When an O atom (neighbours Ga at 1.84 Å (which has 4 O), Zn at 1.98 Å (4 O), In at 2.11 Å (5 O); 3.14 Å from the defect) at an O vacancy (charge +2; the missing O was bonded to 2 In and 1 Ga; nearest metals In at 2.2 Å, Ga at 2.3 Å, Zn at 2.8 Å and In at 3.3 Å) in low-density non-crystalline InGaZnO4 (mass density 4.75 g/cm³) is calculated with HSE06 on r2SCAN geometries (remark: such values missed their lab check; a learned potential made the glass; includes a lasting rearrangement of the glass), the quadrupole coupling C_Q of ¹⁷O is 4.89 MHz and the field-gradient asymmetry η is 0.08.